First-principles data

r2SCAN+rVV10 run on monoclinic PdNaBr4 (P2_1/c) finished: in-plane electron mass = 9.6 m0, electron DOS effective mass = 5.9 m0, conduction-band effective DOS at 300 K = 3.6e+20 cm^-3, energy difference from the first conduction band to the next with the same spin = 0.00 eV, effective mass of holes = 9.7 m0, in-plane hole mass = 13 m0
r2SCAN+rVV10 run on monoclinic BiPbS2Br (P2_1/m) finished: in-plane electron mass = 0.35 m0, electron DOS effective mass = 0.38 m0, conduction-band effective DOS at 300 K = 5.8e+18 cm^-3, energy distance from the lowest conduction band to the next = 1.22 eV, effective mass of holes = 0.93 m0, in-plane hole mass = 0.72 m0
r2SCAN+rVV10 run on orthorhombic Lu2S2BrCl (Pmm2) finished: in-plane electron mass = 0.64 m0, electron DOS effective mass = 0.82 m0, conduction-band effective DOS at 300 K = 1.9e+19 cm^-3, energy distance from the lowest conduction band to the next = 0.11 eV, effective mass of holes = 0.81 m0, in-plane hole mass = 0.54 m0
r2SCAN+rVV10 run on monoclinic La2I5 (P2_1/m) finished: in-plane electron mass = 1.6 m0, electron DOS effective mass = 1.9 m0, conduction-band effective DOS at 300 K = 6.7e+19 cm^-3, energy difference from the first conduction band to the next with the same spin = 0.01 eV, effective mass of holes = 8.9 m0, in-plane hole mass = 6.1 m0
r2SCAN+rVV10 run on monoclinic Ca(NH2SO3)2·4H2O (C2/c) finished: in-plane electron mass = 0.57 m0, electron DOS effective mass = 0.55 m0, conduction-band effective DOS at 300 K = 1e+19 cm^-3, energy distance from the lowest conduction band to the next = 1.11 eV, hole density-of-states effective mass = 18 m0, effective density of states in the valence band at 300 K = 1.9e+21 cm^-3
r2SCAN+rVV10 run on orthorhombic YSmS2I2 (Pmm2) finished: in-plane electron mass = 0.97 m0, electron DOS effective mass = 1.7 m0, conduction-band effective DOS at 300 K = 5.6e+19 cm^-3, energy distance from the lowest conduction band to the next = 0.07 eV, effective mass of holes = 1.1 m0, in-plane hole mass = 1.4 m0
r2SCAN+rVV10 run on monoclinic YbGeBr4 (P2/m) finished: in-plane electron mass = 0.58 m0, electron DOS effective mass = 1.4 m0, conduction-band effective DOS at 300 K = 4.4e+19 cm^-3, energy distance from the lowest conduction band to the next = 0.64 eV, effective mass of holes = 33 m0, in-plane hole mass = 22 m0
r2SCAN+rVV10 run on monoclinic ReAgCl6 (C2/m) finished: in-plane electron mass = 14 m0, electron DOS effective mass = 9.3 m0, conduction-band effective DOS at 300 K = 7.1e+20 cm^-3, energy difference from the first conduction band to the next with the same spin = 0.68 eV, effective mass of holes = 2.3 m0, in-plane hole mass = 1.8 m0
r2SCAN+rVV10 run on triclinic C10H4O4Pb (P-1) finished: in-plane electron mass = 4.9 m0, electron DOS effective mass = 4.4 m0, conduction-band effective DOS at 300 K = 2.3e+20 cm^-3, energy distance from the lowest conduction band to the next = 0.01 eV, effective mass of holes = 8.9 m0, in-plane hole mass = 12 m0
r2SCAN+rVV10 run on NH4Sb(PO4)F·H2O (P-1) finished: in-plane electron mass = 1.1 m0, electron DOS effective mass = 1.1 m0, conduction-band effective DOS at 300 K = 2.9e+19 cm^-3, energy distance from the lowest conduction band to the next = 1.02 eV, effective mass of holes = 1.3 m0, in-plane hole mass = 0.86 m0